Calculated properties

Q: What does r2SCAN+rVV10 give for a gain peak (mostly the N-N stretch of NH2 bonded to N) in the infrared difference spectrum (after less before, reacting groups only, field normal to the surface, 20 cm-1 line width) of the step O-MoCl4* + N2H4 → O-MoCl3(NHNH2)* + HCl (earlier: MoCl5 binds at O-H and loses Cl as HCl) on α-cristobalite SiO₂(101) slab bearing 4.9 single silanols (≡Si-OH) per square nanometer of surface (simulation cell of 1.6 nm²) (remark: such values missed their lab check in r2SCAN+rVV10; the product may have lower forms)?
A: The harmonic wavenumber is 1287 cm-1.